{"formula": "α-quartz SiO2(10-10) with 7.6 vicinal silanols per nm², after replacing 7.6 OH per nm² by F", "case": "1.31 nm² cell", "xc": "r²SCAN+rVV10", "mean Bader charge (added F bonded to 1 Si) [e]": -0.86, "mean F-Si bond length (added F bonded to 1 Si) [Å]": 1.568}